Simulation summary

[r²SCAN] wolframite-type ScTaO4 (P2/c): magnetization M = 0.0 μB per atom
[r²SCANh] triclinic K5Li3Ti8O8(AsO4)8 (P1, No. 1): magnetization M = 0.0 μB per atom
[r²SCAN] monoclinic Au2Ta4O11 (Cc, No. 9): magnetization M = 0.0 μB per atom
[r²SCAN] Zr2SiN (P63/mmc): magnetization M = 0.0 μB per atom
[r²SCAN] monoclinic AuIrSe4 (P2/m, No. 10): magnetization M = 0.0 μB per atom
[r²SCAN] rhombohedral DyCo12B6 (R-3m, No. 166) (remark: 4f moments left out): magnetization M = 0.5 μB per atom; vs measured: saturation moment per atom = 0.311 μB (SrNi12B6 type, 4.2 K)
[r²SCAN] antiperovskite La3InC: magnetization M = 0.0 μB per atom
[HSE] triclinic LiYMo2O8 (P-1, No. 2): magnetization M = 0.0 μB per atom